Computed values

Formula & Space group & Case & Theory & Result \\
\hline
D019 Fe3Ga & P63/mmc & Ag substituting for Ga, 1 in 6 & DFT (PBEsol) & lattice constant a 5.126 Å; lattice constant c 4.130 Å; mean distance from the doped site to its 12 nearest neighbours 2.605 Å; change in volume per atom 1.799 % \\
Zr$_2$FeAgF$_{11}$ & C2/m & $\mathrm{Sc_{Zr}}$ center, 1/4 substitution & r2SCAN meta-GGA & lattice constant a 9.077 Å; lattice constant b 6.871 Å; lattice constant c 7.613 Å; mean distance from the doped site to its 7 nearest neighbours 2.088 Å; change in volume per atom -4.215 % \\
A15 SnNb$_3$ & - & $\mathrm{In_{Sn}}$ center, 1/8 substitution & r2SCAN meta-GGA & lattice constant a 5.303 Å; mean distance from the doped site to its 12 nearest neighbours 2.975 Å; change in volume per atom 0.033 % \\
BaSrAl2 & Cmcm & - & DFT (PBEsol) & lattice constant a 4.524 Å; lattice constant b 17.43 Å; lattice constant c 7.755 Å; density 3.030 g/cm³; mean distance to the nearest neighbour 3.037 Å; shortest distance between two atoms 2.592 Å \\
CuSr & Pnma & - & r2SCAN meta-GGA & lattice constant a 16.65 Å; lattice constant b 4.349 Å; lattice constant c 6.252 Å \\
ordered InP$_{0.4}$As$_{0.6}$ & C2 & $\mathrm{Te_{P}}$ center, 1/6 substitution & r2SCAN meta-GGA & lattice constant a 13.62 Å; lattice constant b 6.097 Å; lattice constant c 9.637 Å; mean distance from the doped site to its 4 nearest neighbours 2.890 Å; change in volume per atom 3.419 % \\
PtRhYSi$_2$ & P4/nmm & - & r2SCAN meta-GGA & lattice constant a 4.110 Å; lattice constant c 9.905 Å \\
L21 AlCo$_2$Nb & - & $\mathrm{Mg_{Co}}$ center, 6.25% Mg doping & r2SCAN meta-GGA & lattice constant a 5.963 Å; mean distance from the doped site to its 8 nearest neighbours 2.655 Å; change in volume per atom 1.661 % \\